Simulation summary

Crystal	Symmetry	System	Functional	Remark	Result
AuCoTe2	P63/mmc	-	r²SCAN	-	calculated band gap 0.00 eV
hexagonal HfNb2	P-62m	-	GAM	-	volume 19.9 Å³/atom
trigonal KNaAg2Se2	P-3m1	-	SCAN	doubtful: it includes the strain energy of another functional's geometry	formation energy -0.74 eV/atom
tetragonal LuSc3S4F4	I4mm	+2.25% biaxial strain parallel to (110)	r²SCAN	doubtful	static dielectric constant 24.5
BaRhAs2	R-3m	-	optB88-vdW	-	formation energy -0.77 eV/atom
orthorhombic Ge2SiN4	Imma	-2.25% biaxial strain parallel to (001)	GGA-PBEsol	-	calculated smallest direct gap 2.378 eV
RaCaSeTe	R3m	-	GGA-PBEsol	-	static dielectric constant 13.3
trigonal Ge3S2Se2Te2	P3m1	in the unit cell of Sn3S2Se2Te2	vdW-DF-cx	-	calculated band gap 0.00 eV